Simulation summary

| Compound | Symmetry | Functional | Result |
|---|---|---|---|
| MgCo | Fd-3m | DFT-r2SCAN | enthalpy of formation 0.04 eV/atom |
| Sc6Ni2In | Immm | DFT-r2SCAN | mass density 4.52 g/cm3; ΔE vs. competing phases -1 meV per atom; cohesion energy 4.37 eV/atom; electronic DOS g(EF) 0.94 per eV per atom |